Simulation summary

We ran rev-vdW-DF2 on the surface reaction CH₂CC_ads → CHCC_ads + H_ads on single-crystal Ru(0001) and found that its breaking C-H bond distance at the TS is 1.55 Å, its magnitude of the imaginary vibrational wavenumber at the saddle point, slab kept rigid is 868 1/cm, its net charge on the adsorbate at the saddle point (Bader partitioning) is -0.81 e and its ZPE difference between transition state and initial state is -0.13 eV.